crystal  symmetry  case  theory  remark  result
tetragonal ordered In₀.₅Al₀.₅P  P-4m2, #115  Co-for-Al substitution (Co_Al), Δμ_i = 0 for all elements, relative to the elemental phases  HSE06 hybrid DFT  a hybrid suits this metal reservoir poorly; not checked against measurements  formation energy with Fermi level in mid gap 1.04 eV; most stable charge with Fermi level in mid gap -1 e; formation energy with Fermi level at valence band top (charge 0) 2.00 eV; formation energy with Fermi level at valence band top (charge -1) 2.17 eV
YAG (Al₅Y₃O₁₂)  Ia-3d, #230  K-for-Y substitution (K_Y), Δμ_i = 0 for all elements, relative to the elemental phases  rev-vdW-DF2 with HSE06 band edges  not checked against measurements  formation energy with Fermi level in mid gap 7.10 eV; most stable charge with Fermi level in mid gap -2 e
Al8SbAs7  F-43m  I on Sb's site, an ordered alloy, with the pure elements as reservoirs  rev-vdW-DF2 with HSE06 band edges  not checked against measurements  formation energy with Fermi level in mid gap 0.76 eV; most stable charge with Fermi level in mid gap 2 e
monoclinic Al₇BN₈  Cm, #8  Mo interstitial (Moᵢ), atomically ordered alloy, each species in equilibrium with its pure elemental phase  r2SCAN with HSE06 band edges  a lower state may be missing; not checked against measurements  formation energy with Fermi level in mid gap 4.40 eV; most stable charge with Fermi level in mid gap 0.00 e
ferroelectric TaLiO₃  -  Mn-for-Ta substitution (Mn_Ta), Δμ_i = 0 for all elements, relative to the elemental phases  r2SCAN with HSE06 band edges  not checked against measurements  formation energy with Fermi level in mid gap 5.19 eV; most stable charge with Fermi level in mid gap -1 e
galena (PbS)  Fm-3m, #225  Mg interstitial (Mgᵢ), Δμ_i = 0 for all elements, relative to the elemental phases  HSE06 hybrid DFT  a lower state may be missing; not checked against measurements  formation energy with Fermi level in mid gap -0.51 eV; most stable charge with Fermi level in mid gap 2 e; formation energy with Fermi level at valence band top (charge +2) -1.31 eV
zircon-type ZrSiO₄  -  W-for-Zr substitution (W_Zr), Δμ_i = 0 for all elements, relative to the elemental phases  r2SCAN with HSE06 band edges  not checked against measurements  formation energy with Fermi level in mid gap 6.51 eV; most stable charge with Fermi level in mid gap 1 e
inverse spinel SnZn₂O₄  P4₁22, #91  B-for-O substitution (B_O), site 8d, coordination Zn ×2, Sn ×2, d_avg = 2.11 Å, μ_i = μ_i(pure element)  r2SCAN with HSE06 band edges  a lower state may be missing; not checked against measurements  formation energy with Fermi level in mid gap 1.50 eV; most stable charge with Fermi level in mid gap 3 e
cubic ordered Ga₀.₈₇₅Al₀.₁₂₅As  F-43m, #216  Y-for-Ga substitution (Y_Ga), ordered alloy, 24g site, 4 As nearest neighbours at a mean 2.46 Å, elemental reservoirs  r2SCAN with HSE06 band edges  not checked against measurements  formation energy with Fermi level in mid gap -0.41 eV; most stable charge with Fermi level in mid gap 0.00 e
luzonite Ga₀.₇₅Al₀.₂₅As  -  Pt-for-Al substitution (Pt_Al), atomically ordered alloy, each species in equilibrium with its pure elemental phase  r2SCAN with HSE06 band edges  a lower state may be missing; not checked against measurements  formation energy with Fermi level in mid gap 2.38 eV; most stable charge with Fermi level in mid gap 0.00 e
cubic La2O3  Ia-3  interstitial Si, with the pure elements as reservoirs  rev-vdW-DF2 with HSE06 band edges  a lower state may be missing; an unsure finite-size correction; not checked against measurements  formation energy with Fermi level in mid gap -0.91 eV; most stable charge with Fermi level in mid gap 4 e
cubic ordered Mg₀.₇₅Cd₀.₂₅Te  P-43m, #215  Se-for-Te substitution (Se_Te), atomically ordered alloy, each species in equilibrium with its pure elemental phase  HSE06 hybrid DFT  not checked against measurements  formation energy with Fermi level in mid gap -0.58 eV; most stable charge with Fermi level in mid gap 0.00 e; formation energy with Fermi level at valence band top (charge 0) -0.58 eV
sphalerite-type CdTe  -  Rh-for-Cd substitution (Rh_Cd), Δμ_i = 0 for all elements, relative to the elemental phases  HSE06 hybrid DFT  a hybrid suits this metal reservoir poorly; not checked against measurements  formation energy with Fermi level in mid gap 1.56 eV; most stable charge with Fermi level in mid gap 0.00 e; formation energy with Fermi level at valence band top (charge +1) 1.53 eV; formation energy with Fermi level at valence band top (charge 0) 1.56 eV; formation energy with Fermi level at valence band top (charge -1) 2.78 eV
stibnite Sb₂S₃  -  C-for-S substitution (C_S), 4c site, 3 antimony neighbours, average distance 2.72 Å, chemical potentials fixed at the pure-element values  r2SCAN+rVV10 with HSE06 band edges  not checked against measurements  formation energy with Fermi level in mid gap 4.09 eV; most stable charge with Fermi level in mid gap -2 e
rhombohedral Bi₂Te₃  -  Ca-for-Bi substitution (Ca_Bi), Δμ_i = 0 for all elements, relative to the elemental phases  r2SCAN+rVV10 with HSE06 band edges  not checked against measurements  formation energy with Fermi level in mid gap -2.82 eV; most stable charge with Fermi level in mid gap -1 e
rock-salt PbSe  Fm-3m, #225  Si interstitial (Siᵢ), Δμ_i = 0 for all elements, relative to the elemental phases  r2SCAN+rVV10 with HSE06 band edges  a lower state may be missing; not checked against measurements  formation energy with Fermi level in mid gap 1.88 eV; most stable charge with Fermi level in mid gap 4 e
monoclinic ordered In₀.₁₂₅Al₀.₈₇₅N  Cm, #8  Pt interstitial (Ptᵢ), atomically ordered alloy, each species in equilibrium with its pure elemental phase  r2SCAN with HSE06 band edges  a lower state may be missing; not checked against measurements  formation energy with Fermi level in mid gap 5.64 eV; most stable charge with Fermi level in mid gap 0.00 e
cubic BN  F-43m, #216  Nb-for-B substitution (Nb_B), Δμ_i = 0 for all elements, relative to the elemental phases  r2SCAN with HSE06 band edges  not converged with the cell's size; not checked against measurements  formation energy with Fermi level in mid gap 10.09 eV; most stable charge with Fermi level in mid gap 1 e
tetragonal ordered Ga₀.₅Al₀.₅Sb  P-4m2, #115  Li-for-Al substitution (Li_Al), atomically ordered alloy, each species in equilibrium with its pure elemental phase  rev-vdW-DF2 with HSE06 band edges  not checked against measurements  formation energy with Fermi level in mid gap 0.55 eV; most stable charge with Fermi level in mid gap -2 e
ferroelectric NbLiO₃  -  vanadium-for-Nb substitution, Δμ_i = 0 for all elements, relative to the elemental phases  HSE06 hybrid DFT  a hybrid suits this metal reservoir poorly; not checked against measurements  formation energy with Fermi level in mid gap 1.75 eV; most stable charge with Fermi level in mid gap 0.00 e; formation energy with Fermi level at valence band top (charge +4) -3.68 eV; formation energy with Fermi level at valence band top (charge +3) -2.40 eV; formation energy with Fermi level at valence band top (charge +2) -1.10 eV; formation energy with Fermi level at valence band top (charge 0) 1.75 eV
rhombohedral TiZrPb₂O₆  R3m, #160  Au interstitial (Auᵢ), Δμ_i = 0 for all elements, relative to the elemental phases  HSE06 hybrid DFT  a lower state may be missing; not checked against measurements  formation energy with Fermi level in mid gap 4.08 eV; most stable charge with Fermi level in mid gap 1 e; formation energy with Fermi level at valence band top (charge +3) -1.23 eV; formation energy with Fermi level at valence band top (charge +1) 2.12 eV; formation energy with Fermi level at valence band top (charge -1) 7.75 eV
cubic ordered ZnSe₀.₂₅S₀.₇₅  P-43m, #215  Ar interstitial (Arᵢ), atomically ordered alloy, each species in equilibrium with its pure elemental phase  rev-vdW-DF2 with HSE06 band edges  a lower state may be missing; not checked against measurements  formation energy with Fermi level in mid gap 4.29 eV; most stable charge with Fermi level in mid gap 0.00 e
orthorhombic Sb₂Se₃  -  Ag interstitial (Agᵢ), Δμ_i = 0 for all elements, relative to the elemental phases  HSE06 hybrid DFT  a lower state may be missing; not checked against measurements  formation energy with Fermi level in mid gap 0.47 eV; most stable charge with Fermi level in mid gap 1 e; formation energy with Fermi level at valence band top (charge +3) -0.81 eV; formation energy with Fermi level at valence band top (charge +1) -0.25 eV; formation energy with Fermi level at valence band top (charge -1) 2.15 eV
InAl3As4  P-43m  Si on In's site, an ordered alloy, with the pure elements as reservoirs  rev-vdW-DF2 with HSE06 band edges  not checked against measurements  formation energy with Fermi level in mid gap 0.51 eV; most stable charge with Fermi level in mid gap 1 e